| crystal | symmetry | method | remark | mixing energy relative to Zn4SSe2Te and Cd4SSe2Te in the Cm structure [meV/atom] |
|---|---|---|---|---|
| Zn3CdSSe2Te | Cm | optB88-vdW | doubtful: it includes the strain energy of another functional's geometry | 8.610 |